dielectric-dependent range-separated hybrid r²SCAN gives an Pd atom at an interstitial site inside a suspended 2H-MoS₂ monolayer (remark: the same atoms are lower as another defect; such values missed their lab check) an E(-/0) - E_VBM of 2.21 eV, an E_CBM - E(-/0) of 0.55 eV and a Fermi-level position of the 0/-1 charge-state transition, with the vacuum level as zero of -4.45 eV.

r²SCAN with HSE06 band edges + a polaron self-interaction correction gives interstitial K in ZrO2 in Pca21 (remark: a lower state may be missing; the carriers may be the host's own; the host's gap may be too narrow; the carriers probably lie mostly on the host's atoms) an E(0/+) - E_VBM of 4.25 eV and an E_CBM - E(0/+) of 1.25 eV.